{"formula": "V2Cr2TlO10", "sg": "C2/m", "xc": "DFT (r2SCAN)", "net magnetization [μB per atom]": 0.20}
{"formula": "Li2NaGa2", "sg": "I4/mmm", "xc": "DFT-PBEsol", "D_calc [g/cm3]": 2.834, "mean nearest-neighbour distance [Å]": 2.637, "length of lattice vector c [Å]": 8.670, "mean distance d_avg of the 18 nearest atoms from the Na site [Å]": 3.424}
{"formula": "PdNi", "sg": "C2/m", "xc": "MACE-MPA-0 (machine-learned potential)", "volume per atom [A^3/atom]": 13.3}
{"formula": "W3MoS8", "sg": "Imm2", "case": "+4.5% shear strain between [001] and [010]", "xc": "GFN1-xTB (tight binding)", "E_strain [meV/atom]": 1.108, "tangential stress [GPa]": 0.408}
{"formula": "Sr2TiSnO6", "sg": "Pmm2", "case": "at 2.5 GPa", "xc": "r²SCAN+D3(BJ)-ATM", "remark": "doubtful", "reciprocal of the direction-averaged inverse hole effective mass [m₀]": 1.120}
{"formula": "MgZn4O5", "sg": "R3m", "xc": "SevenNet-0 (machine-learned potential)", "elastic modulus C44 [GPa]": 33.16, "ν (Hill average)": 0.361, "polycrystalline longitudinal elastic wave velocity vl [km/s]": 6.016, "transverse acoustic velocity vT in polycrystalline form [km/s]": 2.804, "Debye characteristic temperature from elastic data [K]": 406.2}
{"formula": "HfNbSiO6", "sg": "Imm2", "case": "on the lattice of HfNbTiO6", "xc": "DFT-PBEsol", "DOS near EF (about ±0.2 eV) [states/eV per atom]": 0.112}
{"formula": "Bi2Te", "sg": "P-3m1", "xc": "PBE+D3(BJ)", "formation enthalpy [eV per atom]": -0.09}
{"formula": "HgCdTe2", "sg": "P63mc", "case": "on the lattice of HgZnTe2", "xc": "DFT-PBE", "remark": "without LO-TO splitting", "ω_max(Γ) [1/cm]": 168}
{"formula": "ZrTiS4", "sg": "P4/nbm", "case": "started as Pban", "xc": "GFN1-xTB (tight binding)", "volume per atom [A^3/atom]": 18.5}
{"formula": "Ta4N5", "sg": "I4/m", "case": "-2% biaxial strain in the (110) plane", "xc": "SevenNet-l3i5 (machine-learned potential)", "E_strain [meV/atom]": 15.38, "direction-averaged in-plane stress σip (positive for tension) [GPa]": -11.19}
{"formula": "zirconium(IV) oxide", "sg": "P42/nmc", "case": "-2% uniaxial strain along [110]", "experiment": "unstrained ZrO2 (tetragonal, P42/nmc): band gap = 5.8 eV", "xc": "HSE06@PBE", "theoretical VBM–CBM gap [eV]": 6.08}
{"formula": "Hf8N5", "sg": "P-4m2", "xc": "DFT-PBEsol", "DOS near EF (about ±0.4 eV) [states/eV per atom]": 0.431}
{"formula": "Ge2BiSbTe5", "sg": "R3m", "xc": "optB88-vdW", "lowest optical phonon frequency at Γ (imaginary shown as negative) [1/cm]": 23.26}
{"formula": "Ba2SrMn6O15", "sg": "C2/m", "xc": "DFT (r2SCAN)", "maximum local spin moment [μ_B]": 2.990}
{"formula": "lutetium orthoniobate", "sg": "P-4m2", "case": "at 16 GPa", "xc": "DFT-PBEsol", "remark": "doubtful", "reciprocal of the direction-averaged inverse hole effective mass [m₀]": 1.409}